{"compound": "triclinic Hf5SSe9", "space_group": "P1", "method": "DFT-r2SCAN", "computed widest gap near the Fermi level [eV]": 0.813, "computed gap between filled and empty levels [eV]": 0.813}
{"compound": "Bi3SbSe3Te3", "space_group": "Cm", "method": "HSE06+D3(BJ)", "computed widest gap near the Fermi level [eV]": 0.482, "computed gap between filled and empty levels [eV]": 0.482}